Computed values

1. 4H-SiC, hafnium hopping between interstitial positions, path: the lowest for long-range travel within one plane, charge +4: r2SCAN (remark: a rival form or path lies close; not checked against measurements) activation energy for migration under hydrostatic strain, volume change -1.5% 2.416 eV, activation energy for migration under hydrostatic strain, volume change +1.5% 2.344 eV, migration barrier E_m (ε_biaxial = -2%, (001) plane) 1.657 eV, migration barrier E_m (ε_biaxial = +2%, (001) plane) 2.996 eV, minimum hopping barrier among orientations at ε = -1% under uniaxial stress σ ∥ [100] 2.210 eV, minimum hopping barrier among orientations at ε = +1% under uniaxial stress σ ∥ [100] 2.485 eV
2. α-Al2O3 (space group R-3c), Be migration by the interstitial mechanism, path: the lowest for long-range travel, charge +2: r2SCAN (remark: a rival form or path lies close; not checked against measurements) activation energy for migration under hydrostatic strain, volume change -1.5% 1.794 eV, activation energy for migration under hydrostatic strain, volume change +1.5% 1.591 eV, migration barrier E_m (ε_biaxial = -2%, (001) plane) 2.231 eV, migration barrier E_m (ε_biaxial = +2%, (001) plane) 1.135 eV, minimum hopping barrier among orientations at ε = -1% under uniaxial stress σ ∥ [100] 1.735 eV, minimum hopping barrier among orientations at ε = +1% under uniaxial stress σ ∥ [100] 1.566 eV